Calculated properties

When a Ca(In) center in ordered In0.125Al0.875N in No. 8 (an ordered alloy) is calculated with hybrid DFT (HSE06) (remark: a lower state may be missing; not checked against measurements), the E_ZPL (electron capture, initial charge 0) is 3.40 eV, the reorganization energy for electron capture by the q = 0 defect is 0.82 eV, the mean energy of the phonons coupled to electron capture by a center of charge 0 is 71 meV, the lower bound on the Huang–Rhys factor S for electron capture in charge state 0 is 11.5, the classical ΔE_b for nonradiative electron capture at charge 0 is 2.03 eV and the emission peak energy for radiative electron capture in charge state 0 is 2.58 eV.
When a P(O) center in monoclinic ZrO2 in No. 14 (on the 4e site with 3 Zr + 1 O neighbours at a mean 2.21 Å) is calculated with r2SCAN with HSE06 band edges (remark: this method missed its lab check on levels), the 0–0 transition energy for hole capture starting from charge state -1 is 3.17 eV, the relaxation energy for hole capture in charge state -1 is 0.91 eV, the mean phonon energy E_ph for capture of a hole by the -1 charge state is 57 meV, the lower-bound estimate of the Huang–Rhys parameter S for hole trapping in charge state -1 is 15.9, the classical barrier ΔE_b for non-radiative hole capture in the -1 charge state is 1.40 eV and the emission FWHM at 300 K for hole capture in charge state -1 is 0.60 eV.
When a Cd(Ge) center in zinc-blende Ge0.5Si0.5 is calculated with hybrid DFT (HSE06) (remark: a charge may not be stable), the E_ZPL (electron capture, initial charge 0) is 0.56 eV, the reorganization energy for electron capture by the q = 0 defect is 0.13 eV, the mean energy of the phonons coupled to electron capture by a center of charge 0 is 40 meV, the lower bound on the Huang–Rhys factor S for electron capture in charge state 0 is 3.3, the classical ΔE_b for nonradiative electron capture at charge 0 is 0.35 eV and the emission peak energy for radiative electron capture in charge state 0 is 0.43 eV.
We ran hybrid DFT (HSE06) on an O(P) center in indium phosphide InP (remark: not converged with the cell's size; this method missed its lab check on levels) and found that its 0–0 transition energy for hole capture starting from charge state 0 is 0.99 eV, its relaxation energy for hole capture in charge state 0 is 0.16 eV, its mean phonon energy E_ph for capture of a hole by the 0 charge state is 26 meV, its lower-bound estimate of the Huang–Rhys parameter S for hole trapping in charge state 0 is 6.1, its classical barrier ΔE_b for non-radiative hole capture in the 0 charge state is 1.10 eV and its E_em (radiative h⁺ capture, initial charge 0) is 0.83 eV.
We ran hybrid DFT (HSE06) on a Ru(Ti) center in rutile TiO2 in No. 136 and found that its E_ZPL (electron capture, initial charge +1) is 1.81 eV, its reorganization energy for electron capture by the q = +1 defect is 0.87 eV, its mean energy of the phonons coupled to electron capture by a center of charge +1 is 79 meV, its lower bound on the Huang–Rhys factor S for electron capture in charge state +1 is 11.0, its classical ΔE_b for nonradiative electron capture at charge +1 is 0.26 eV and its emission peak energy for radiative electron capture in charge state +1 is 0.94 eV.
When Cd on Pb's site in PbZrO3 in Pbam (on the 4h site with 8 O neighbours at a mean 2.73 Å) is calculated with r2SCAN with HSE06 band edges (remark: may be too deep), the 0–0 transition energy for hole capture starting from charge state -2 is 2.90 eV, the relaxation energy for hole capture in charge state -2 is 1.08 eV, the mean phonon energy E_ph for capture of a hole by the -2 charge state is 38 meV, the lower-bound estimate of the Huang–Rhys parameter S for hole trapping in charge state -2 is 28.6, the classical barrier ΔE_b for non-radiative hole capture in the -2 charge state is 0.78 eV and the emission FWHM at 300 K for hole capture in charge state -2 is 0.60 eV.
We ran r2SCAN with HSE06 band edges on a Bi(Hf) center in ordered Hf0.5Zr0.5O2 in No. 65 (remark: this method missed its lab check on levels) and found that its E_ZPL (electron capture, initial charge +1) is 3.27 eV, its reorganization energy for electron capture by the q = +1 defect is 1.14 eV, its mean energy of the phonons coupled to electron capture by a center of charge +1 is 80 meV, its lower bound on the Huang–Rhys factor S for electron capture in charge state +1 is 14.2, its classical ΔE_b for nonradiative electron capture at charge +1 is 1.00 eV and its PL FWHM (300 K, electron capture, initial charge +1) is 0.74 eV.
When a Cr(Ga) center in gallium phosphide GaP is calculated with DD-RSH-CAM (remark: this method missed its lab check on levels), the E_ZPL (electron capture, initial charge 0) is 1.43 eV, the reorganization energy for electron capture by the q = 0 defect is 0.20 eV, the mean energy of the phonons coupled to electron capture by a center of charge 0 is 33 meV, the lower bound on the Huang–Rhys factor S for electron capture in charge state 0 is 6.0, the classical ΔE_b for nonradiative electron capture at charge 0 is 1.93 eV and the emission peak energy for radiative electron capture in charge state 0 is 1.24 eV.